Calculated properties

At the r²SCAN with semicore states level, an O atom (bonded to 1 In, 1 Ga and 1 Zn at 1.82 to 2.11 Å) in amorphous InGaZnO4 (pristine structure from quench run 1) (remark: such values missed their lab check; a learned potential made the glass) shows an oxygen-17 quadrupolar coupling C_Q of 4.15 MHz.

At the DLPNO-CCSD(T)/CBS//B3LYP-D4 plus ωB97M-V/SMD solvation level, Si–N bond cleavage by HF at Si(OH)2-NH in the Si(OH)2NH(SiH2NH) ring (silicon nitride cluster model) in aqueous solution (adduct-free direct pathway, 1 M etchant, 3 added explicit waters) (remark: this method missed its lab check; the change with temperature is unreliable; ωB97M-V's Si-N barriers are far below those from measured etch rates) shows a base-10 logarithm of the per-bond Eyring rate in s⁻¹ at 80 °C and an etchant concentration of 1 mol L⁻¹ of 4.4.